compound & space group & theory & remark & DOS near E$_F$ (about ±0.2 eV) [states/eV per atom] \\
\hline
RuCoCu$_2$Al$_6$ & P3m1, no. 156 & AM05 & - & 0.342 \\
YbRh3B2 & P6/mmm & r²SCAN & doubtful: two programs disagree under PBEsol & 0.170 \\